* KMn₃CuP₃ (Pmmn): r²SCAN magnetic moment per atom 0.0 Bohr magnetons per atom
* CuV₃Se₅ (P1): r2SCAN+rVV10 E_f -0.6 eV atom⁻¹
* AlOF (R3m): r2SCAN+D4 volumetric mass density 3.39 g/cm3, signed distance to the hull of all other phases (positive above) 105 meV atom⁻¹
* CeLuPaO6 (Cmcm): r2SCAN+U volumetric mass density 9.23 g/cm3, signed distance to the hull of all other phases (positive above) 3 meV atom⁻¹